Simulation summary

* monoclinic CsTeSe3 (space group P21/c, monoclinic): r²SCAN+rVV10 formation energy -0.57 eV/atom
* ScTiNi2Sn2 (space group P-4m2): r2SCAN formation energy -0.60 eV/atom
* orthorhombic Th2Cu2Sn (space group Cmmm, orthorhombic): r2SCAN formation energy -0.39 eV/atom
* ZnBe3Te4 (space group P-43m): r²SCAN+rVV10 formation energy -0.46 eV/atom
* Zn3Al2Te6 (space group C2): HSEsol formation energy -0.57 eV/atom
* orthorhombic Sc2Ni2Zn (space group Immm, orthorhombic): r2SCAN formation energy -0.49 eV/atom
* La2HgO2 (space group I4/mmm): r2SCAN formation energy -2.67 eV/atom
* tetragonal Zn4BeS5 (space group I-4m2, tetragonal): HSE06 formation energy -0.99 eV/atom
* ErCuO2 (space group R-3m): r²SCANh formation energy -2.69 eV/atom
* rhombohedral BiScTe3 (space group R3m, rhombohedral): HSE06 formation energy -0.83 eV/atom
* orthorhombic Ti3ZnO (space group Cmcm, orthorhombic): r2SCAN formation energy -1.31 eV/atom
* cubic ZrV2O7 (space group Pa-3, cubic): r²SCAN+U formation energy -2.79 eV/atom
* rhombohedral Pd3Zn4 (space group R-3, rhombohedral): r2SCAN formation energy -0.51 eV/atom
* Ta2Se (space group P4/nmm): optB86b-vdW formation energy -0.46 eV/atom
* C40 VSi2: optB86b-vdW formation energy -0.47 eV/atom; vs expt.: formation enthalpy = -30 kcal/mol, or -0.434 eV/atom (298 K)
* rhombohedral Mn5Ni8Sn3 (space group R-3m, rhombohedral): r2SCAN formation energy -0.24 eV/atom
* monoclinic Rh2InAs (space group P21/c, monoclinic): r²SCAN+rVV10 formation energy -0.54 eV/atom
* monoclinic SrNb2O6: HSE06 formation energy -2.97 eV/atom
* monoclinic Zr2Ni6Cu (space group C2/m, monoclinic): r2SCAN formation energy -0.36 eV/atom
* tetragonal Mg2CdZnSe4 (space group I-42m, tetragonal): HSE06 formation energy -1.11 eV/atom
* cubic Zr3Zn3C (space group Fd-3m, cubic): r2SCAN formation energy -0.56 eV/atom
* tetragonal ThSbSe (space group P4/nmm, tetragonal): r²SCAN+rVV10 formation energy -1.46 eV/atom
* orthorhombic MgCrB4 (space group Pbam, orthorhombic): PBEsol formation energy -0.27 eV/atom
* monoclinic Fe2Ni5 (space group C2/c, monoclinic): r2SCAN formation energy -0.05 eV/atom
* rhombohedral K4BeAs2 (space group R-3m, rhombohedral): r²SCAN+rVV10 formation energy -0.56 eV/atom
* tetragonal TaNbN (space group P4/nmm, tetragonal): r2SCAN formation energy -0.82 eV/atom
* Zr2InN (space group P63/mmc): r2SCAN formation energy -1.23 eV/atom
* orthorhombic Ca2CuAl2 (space group Immm, orthorhombic): r2SCAN formation energy -0.25 eV/atom
* tetragonal LaNbO4: HSE06 formation energy -3.27 eV/atom
* NbSn (space group P213): r2SCAN formation energy -0.11 eV/atom
* orthorhombic Mn2CoAl2B2 (space group Cmmm, orthorhombic): r2SCAN formation energy -0.44 eV/atom
* cubic SnSi (space group F-43m, cubic): r2SCAN formation energy 0.15 eV/atom